compound  space group  case  theory  remark  result
TiSi2 (titanium disilicide)  Fddd, no. 70  random substitution of titanium by zirconium, 74% of Ti sites, equivalent to 24.8 per 100 total lattice sites  PBEsol  -  minimum Ti–Ti nearest-neighbor distance 3.26 Å; d_min(Ti–Zr) 3.24 Å; d_min(Ti–Si) 2.56 Å; minimum Zr–Zr nearest-neighbor distance 3.24 Å; d_min(Zr–Si) 2.63 Å; minimum Si–Si nearest-neighbor distance 2.50 Å
amorphous Ti24W36N40  -  melt-quenched  PBEsol  its elements have begun to separate, so it may depend on the cell's size; a learned potential made the glass  d_min(Ti–Ti) 2.66 Å; closest Ti···W contact 2.57 Å; closest Ti···N contact 1.87 Å; d_min(W–W) 2.47 Å; closest W···N contact 1.88 Å; d_min(N–N) 2.43 Å